First-principles data

formula  space group  theory  result
Cd4MgS3Te2  No. 160  HSE06 hybrid DFT  computed Eg 1.0 eV
P3RbZn4  No. 166  r2SCAN meta-GGA  average electron effective mass 0.30 m_0